GdNi2O4 (space group No. 15), 155Gd Mössbauer effect
functional: r2SCAN
isomer shift against a source in SmPd3 (Gd): 0.53 mm/s
quadrupole coupling (Gd): -5.88 mm/s
field gradient Vzz (Gd): -13.4 ×10²¹ V/m²
field gradient's asymmetry (Gd): 0.49

GdH3 (space group P63/mmc), 155Gd Mössbauer spectrum
functional: r2SCAN
isomer shift against a source in SmPd3 (Gd): 0.53 mm/s
quadrupole coupling (Gd): 3.82 mm/s
field gradient Vzz (Gd): 8.67 ×10²¹ V/m²
field gradient's asymmetry (Gd): 0.01

CsGdCoO3 (space group Cmcm), 155Gd Mössbauer spectrum
functional: r2SCAN
isomer shift against a source in SmPd3 (Gd): 0.51 mm/s
quadrupole coupling (Gd): 9.42 mm/s
field gradient Vzz (Gd): 21.4 ×10²¹ V/m²
field gradient's asymmetry (Gd): 0.61

C4H5GdN2O7S (space group No. 14), 155Gd Mössbauer effect
functional: r²SCAN+rVV10
isomer shift against a source in SmPd3 (Gd): 0.58 mm/s
quadrupole coupling (Gd): 3.41 mm/s
field gradient Vzz (Gd): 7.74 ×10²¹ V/m²
field gradient's asymmetry (Gd): 0.71

GdCo2SiC (space group No. 63), 155Gd Mössbauer effect
functional: r2SCAN
isomer shift against a source in SmPd3 (Gd): 0.47 mm/s
quadrupole coupling (Gd): -3.14 mm/s
field gradient Vzz (Gd): -7.13 ×10²¹ V/m²
field gradient's asymmetry (Gd): 0.57

C12H24B2F8GdNa5O21 (space group No. 155), 155Gd Mössbauer effect
functional: r²SCAN+rVV10
isomer shift against a source in SmPd3 (Gd): 0.57 mm/s
quadrupole coupling (Gd): -0.51 mm/s
field gradient Vzz (Gd): -1.15 ×10²¹ V/m²
field gradient's asymmetry (Gd): 0.00

GdYScSbO7 (space group No. 74), 155Gd Mössbauer effect
functional: r2SCAN
isomer shift against a source in SmPd3 (Gd): 0.59 mm/s
quadrupole coupling (Gd): 6.65 mm/s
field gradient Vzz (Gd): 15.1 ×10²¹ V/m²
field gradient's asymmetry (Gd): 0.99

GdYO2 (space group No. 194), 155Gd Mössbauer effect
functional: r2SCAN
isomer shift against a source in SmPd3 (Gd): 0.06 mm/s
quadrupole coupling (Gd): -21.60 mm/s
field gradient Vzz (Gd): -49.1 ×10²¹ V/m²
field gradient's asymmetry (Gd): 0.01

GdPtF7 (space group No. 14), 155Gd Mössbauer effect
functional: r2SCAN
isomer shift against a source in SmPd3 (Gd): 0.63 mm/s
quadrupole coupling (Gd): -4.64 mm/s
field gradient Vzz (Gd): -10.5 ×10²¹ V/m²
field gradient's asymmetry (Gd): 0.23

Ra4GdIr3O12 (space group R-3m), 155Gd Mössbauer spectrum
functional: r2SCAN
isomer shift against a source in SmPd3 (Gd): 0.50 mm/s
quadrupole coupling (Gd): 0.91 mm/s
field gradient Vzz (Gd): 2.08 ×10²¹ V/m²
field gradient's asymmetry (Gd): 0.01

Gd2BiAuO6 (space group P-1), 155Gd Mössbauer spectrum
functional: r2SCAN
isomer shift against a source in SmPd3 (Gd): 0.51 mm/s
quadrupole coupling (Gd): -3.07 mm/s
field gradient Vzz (Gd): -6.97 ×10²¹ V/m²
field gradient's asymmetry (Gd): 0.47

GdOS (space group No. 64), 155Gd Mössbauer effect
functional: r2SCAN
isomer shift against a source in SmPd3 (Gd): 0.54 mm/s
quadrupole coupling (Gd): 5.27 mm/s
field gradient Vzz (Gd): 12.0 ×10²¹ V/m²
field gradient's asymmetry (Gd): 0.54

GdCuO3 (space group No. 167), 155Gd Mössbauer effect
functional: r2SCAN
isomer shift against a source in SmPd3 (Gd): 0.58 mm/s
quadrupole coupling (Gd): 7.39 mm/s
field gradient Vzz (Gd): 16.8 ×10²¹ V/m²
field gradient's asymmetry (Gd): 0.00

GdYbAgS3 (space group No. 12), 155Gd Mössbauer effect
functional: r2SCAN
isomer shift against a source in SmPd3 (Gd): 0.54 mm/s
quadrupole coupling (Gd): -1.18 mm/s
field gradient Vzz (Gd): -2.67 ×10²¹ V/m²
field gradient's asymmetry (Gd): 0.56

Gd2Cu(SO4)2(TeO3)2 (space group No. 2), 155Gd Mössbauer effect
functional: r2SCAN
isomer shift against a source in SmPd3 (Gd): 0.59 mm/s
quadrupole coupling (Gd): 2.82 mm/s
field gradient Vzz (Gd): 6.41 ×10²¹ V/m²
field gradient's asymmetry (Gd): 0.82

Sr2GdOsO6 (space group No. 14), 155Gd Mössbauer effect
functional: r2SCAN
isomer shift against a source in SmPd3 (Gd): 0.46 mm/s

KGd(CO3)2 (space group No. 15), 155Gd Mössbauer effect
functional: r2SCAN
isomer shift against a source in SmPd3 (Gd): 0.61 mm/s
quadrupole coupling (Gd): 3.10 mm/s
field gradient Vzz (Gd): 7.05 ×10²¹ V/m²
field gradient's asymmetry (Gd): 1

Ca2GdBiO6 (space group No. 146), 155Gd Mössbauer effect
functional: r2SCAN
isomer shift against a source in SmPd3 (Gd): 0.46 mm/s
quadrupole coupling (Gd): 2.75 mm/s
field gradient Vzz (Gd): 6.26 ×10²¹ V/m²
field gradient's asymmetry (Gd): 0.00

Gd(NO3)3 (space group No. 14), 155Gd Mössbauer effect
functional: r²SCAN+rVV10
isomer shift against a source in SmPd3 (Gd): 0.63 mm/s
quadrupole coupling (Gd): -2.89 mm/s
field gradient Vzz (Gd): -6.56 ×10²¹ V/m²
field gradient's asymmetry (Gd): 0.67

GdV2Al20 (space group No. 227), 155Gd Mössbauer effect
functional: r2SCAN
isomer shift against a source in SmPd3 (Gd): 0.57 mm/s

LiGdYbS3 (space group C2/m), 155Gd Mössbauer spectrum
functional: r2SCAN
isomer shift against a source in SmPd3 (Gd): 0.51 mm/s
quadrupole coupling (Gd): -0.59 mm/s
field gradient Vzz (Gd): -1.33 ×10²¹ V/m²

GdPtP (space group No. 187), 155Gd Mössbauer effect
functional: r2SCAN
isomer shift against a source in SmPd3 (Gd): 0.58 mm/s
quadrupole coupling (Gd): -0.46 mm/s
field gradient Vzz (Gd): -1.04 ×10²¹ V/m²
field gradient's asymmetry (Gd): 0.00

BaGdAgPo3 (space group Cmcm), 155Gd Mössbauer spectrum
functional: r²SCAN+rVV10
isomer shift against a source in SmPd3 (Gd): 0.57 mm/s
quadrupole coupling (Gd): 1.36 mm/s
field gradient Vzz (Gd): 3.10 ×10²¹ V/m²
field gradient's asymmetry (Gd): 0.80

KGdNb6Cl18 (space group No. 146), 155Gd Mössbauer effect
functional: r²SCAN+rVV10
isomer shift against a source in SmPd3 (Gd): 0.54 mm/s
quadrupole coupling (Gd): -0.43 mm/s
field gradient Vzz (Gd): -0.97 ×10²¹ V/m²
field gradient's asymmetry (Gd): 0.00